{"compound": "Sn4CSi3", "space_group": "Amm2", "system": "(001) in-plane biaxial strain of -1%", "method": "PET-MAD-S 1.6 (machine-learned potential)", "average volume per atom [Å³ per atom]": 24}
{"compound": "Ga3AlN2As2", "space_group": "Pm", "system": "(001) in-plane biaxial strain of +1%", "method": "PET-OMat-S (machine-learned potential)", "average volume per atom [Å³ per atom]": 17}
{"compound": "HgZn3STe3", "space_group": "R3m", "system": "+0.75% biaxial strain in the (0001) plane", "method": "GGA-PBEsol", "average volume per atom [Å³ per atom]": 28}
{"compound": "InGaTeS", "space_group": "Pm", "system": "Pm order with 0% unlike pairs", "method": "HSE06+D3", "average volume per atom [Å³ per atom]": 29}